Simulation summary

When a pair made of S replacing C and a C-on-Si antisite defect in 4H-silicon carbide (4H polytype, charge +1, spin 1/2, on the hexagonal site of C and the quasi-cubic site of Si, about Cs symmetry, nucleus: Si with 4 C at 1.87 to 1.90 Å, 2.63 Å from the atom with the most spin) is calculated with DD-PBE0 on HSE06 geometries, the Voronoi spin population of the atom is 0.030 electrons.

We ran DD-PBE0 on HSE06 geometries on Pt replacing Hf in ordered Hf0.5Zr0.5O2 [Pc, No. 7] (polar orthorhombic phase, Hf and Zr in alternate (001) planes, charge -3, spin 1/2, about C1 symmetry, nucleus: Pt with 3 O at 2.00 to 2.26 Å, 1 Zr at 2.77 Å and 1 Hf at 2.94 Å, part of the defect and with the most spin) (remark: this charge is never the stable one) and found that its Voronoi spin population of the atom is 0.656 electrons.

We ran PBEsol on HSE06 geometries on a pair made of Te replacing P and Si replacing Ga in zinc-blende gallium(III) phosphide (charge +1, spin 1/2, about C3v symmetry, nucleus: P with 1 Si at 2.24 Å and 3 Ga at 2.37 to 2.39 Å, 2.24 Å from the atom with the most spin, mean of 3 alike) (remark: this charge is never the stable one) and found that its Voronoi spin population of the atom is 0.047 electrons.

When a pair made of Y replacing Hf and Sc replacing Hf in monoclinic hafnia (charge -1, spin 1/2, about C1 symmetry, nucleus: Hf with 7 O at 2.02 to 2.21 Å, 2.17 Å from the atom with the most spin) is calculated with HSE06 (remark: this charge is never the stable one), the Voronoi spin population of the atom is -0.014 electrons, the atomic s spin population ρs (PAW sphere) is -0.001 electrons, the Np↑ − Np↓ in the atom's PAW sphere is -0.001 electrons and the d-orbital spin population in the atom's PAW sphere is -0.014 electrons.

When Au on Si's site next to interstitial Fe in diamond cubic Si [Fd-3m] (charge +1, spin 1, about Cs symmetry, nucleus: Si with 4 Si at 2.35 to 2.41 Å and 1 Fe at 2.66 Å, 2.66 Å from the atom with the most spin) is calculated with r2SCAN on HSE06 geometries (remark: may be spin-contaminated), the Voronoi spin population of the atom is 0.010 electrons.

When a pair made of Zr replacing Al and N replacing O in alpha-aluminum oxide (charge +1, spin 1/2, about C1 symmetry, nucleus: Al with 5 O at 1.81 to 2.03 Å and 1 N at 1.93 Å, 1.93 Å from the atom with the most spin) is calculated with HSE06, the Voronoi spin population of the atom is 0.000 electrons, the atomic s spin population ρs (PAW sphere) is -0.003 electrons, the Np↑ − Np↓ in the atom's PAW sphere is -0.003 electrons and the d-orbital spin population in the atom's PAW sphere is 0.001 electrons.

We ran r2SCAN on HSE06 geometries on a pair made of the N self-interstitial and Fe replacing Ga in wurtzite gallium(III) nitride [P63mc, No. 186] (charge -1, spin 3/2, about Cs symmetry, nucleus: Fe with 5 N at 1.91 to 2.10 Å, part of the defect and with the most spin) and found that its Voronoi spin population of the atom is 2.856 electrons.

We ran DD-PBE0 on HSE06 geometries on Ca replacing Sn in tetragonal rutile stannic oxide (charge +1, spin 3/2, about Cs symmetry, nucleus: Sn with 6 O at 2.00 to 2.13 Å, 2.13 Å from the atom with the most spin) (remark: the ground state is unsure) and found that its Voronoi spin population of the atom is -0.006 electrons.